First-principles data

model 2 of the SiO2/Si(001) interface, Si atom (bonded to 4 Si at 2.33 to 2.48 Å; 2.6 Å from the defect's centre; 3.6 Å into the Si from the interface) at interstitial H (charge -1; 2.5 Å into the Si from the interface) in a stack by r²SCAN ΔSCF on HSE06 geometries (remark: atoms' shifts narrowly missed their lab check; one small model of the interface; the frozen core made Si's shifts 12% too large in test molecules) -> defect-induced shift in the Si 2p binding energy of the same atom -0.80 eV
SiO2 on the polar faces of 4H-SiC, Si atom (bonded to 4 C at 1.78 to 1.89 Å; 2.6 Å from the defect's centre; 3.6 Å into the 4H-SiC from the interface at the C face (000-1) of 4H-SiC) at interstitial C (charge 0; spin moment 2 μB; 6.1 Å into the 4H-SiC from the interface at the C face (000-1) of 4H-SiC) in a stack by PBEsol ΔSCF on HSE06 geometries (remark: atoms' shifts narrowly missed their lab check; one small model of the interface; the mean of any spin-split line; the frozen core made Si's shifts 12% too large in test molecules) -> Si 2p core-level shift (CLS) referenced to the average binding energy inside the 4H-SiC with the defect absent -0.35 eV
diamond cubic Si (Fd-3m), interstitial Pt, charge 0, atom: Si with 4 Si at 2.31 to 2.52 Å and 1 Pt at 2.40 Å, 2.4 Å from the defect by r²SCAN ΔSCF (remark: such values missed their lab check; one k-point can split like atoms by about 0.3 eV; the frozen core may make Si's shifts 10 to 20% too large) -> Si 2p XPS chemical shift relative to the defect-free host 0.10 eV, Si 2p initial-state CLS vs. defect-free bulk 0.19 eV, ΔE_B(Si 2p) due to final-state effects (vs. the pristine host) -0.09 eV
HfO2/SiO2 on Si(001), Si atom (bonded to 1 H at 1.46 Å and 3 O at 1.61 to 1.62 Å; bonded to the added H; 2.9 Å into the amorphous SiO2 from the SiO2/HfO2 interface nearest the channel's upper face) at interstitial H (charge -1; 2.2 Å into the amorphous SiO2 from the Si/SiO2 interface at the channel's upper face) in a stack by HSE06 ΔSCF (remark: atoms' shifts narrowly missed their lab check; one small model of the interface; includes a wider rearrangement of the stack; the frozen core made Si's shifts 12% too large in test molecules) -> defect-induced shift in the Si 2p binding energy of the same atom -0.40 eV